DFT (LDA) run on Ca₄ZnTe₄S (No. 71) finished: direction-averaged hole mass mh (harmonic mean) = 0.397 mₑ
rVV10 run on C₁₆H₂₄B₂P₂ (No. 2), at 1 GPa finished: direction-averaged hole mass mh (harmonic mean) = 1.729 mₑ
DFT-r2SCAN run on Y2MoO6 (Ccce) (remark: doubtful) finished: direction-averaged hole mass mh (harmonic mean) = 1.607 mₑ
DFT-PBEsol run on CsTlCu₂F₄ (No. 23) finished: direction-averaged hole mass mh (harmonic mean) = 2.120 mₑ
DFT-PBEsol run on Ga₄Al₃P₆As (No. 160) finished: direction-averaged hole mass mh (harmonic mean) = 0.316 mₑ
DFT-r2SCAN run on CaBiTe2Br (C2/m) finished: direction-averaged hole mass mh (harmonic mean) = 1.761 mₑ
DFT-r2SCAN run on monoclinic Y2O3 (C2/m), at 10 GPa (remark: doubtful) finished: direction-averaged hole mass mh (harmonic mean) = 1.497 mₑ
WC run on LaKF₄ (No. 123) (remark: doubtful) finished: direction-averaged hole mass mh (harmonic mean) = 2.645 mₑ
DFT-r2SCAN run on Sr2BiSbO6 (R-3) finished: direction-averaged hole mass mh (harmonic mean) = 1.050 mₑ, median of the optical transition energies = 7.531 eV
DFT-r2SCAN run on Pb₃MoO₆ (No. 12), -3% isotropic strain within the (001) plane finished: direction-averaged hole mass mh (harmonic mean) = 0.584 mₑ, median of the optical transition energies = 4.667 eV, strain energy = 12.56 meV/atom, average in-plane stress (tensile positive) = -4.343 GPa
r2SCAN+rVV10 run on W2CrS4Se2 (P3m1) finished: direction-averaged hole mass mh (harmonic mean) = 0.994 mₑ
rVV10 run on C₃F₃BrN₂S₃ (No. 11) (remark: doubtful) finished: direction-averaged hole mass mh (harmonic mean) = 2.190 mₑ